Calculated properties

| formula | symmetry | functional | remark | result |
|---|---|---|---|---|
| YTiN2 | R-3m | DFT (PBEsol) | without LO-TO splitting | highest optical phonon frequency at Γ 591 1/cm |
| RuSe2 | P42/mnm | GAM | without LO-TO splitting | highest optical phonon frequency at Γ 236 1/cm |
| Fe2NiB2 | P2/m | DFT (PBEsol) | - | mean atomic volume 8.4 Å3/atom |
| TaW2MoAs4 | Amm2 | DFT (r2SCAN) | - | electron-phonon coupling constant λ 0.266; electronic mean free path at T = 300 K 8.007 nm |